First-principles data

amorphous SiO₂ slab bearing 4.1 surface Si-CH₃ groups per nm², tricarbonyl(trimethylenemethane)ruthenium adsorbed, 1.45 nm² cell
functional: r2SCAN+rVV10
remark: one patch of a glass that a learned potential made; the slab may have a lower form
shortest hydrogen–silicon distance, from the molecule to the surface: 3.10 Å
net Bader charge of the adsorbed molecule: -0.01 e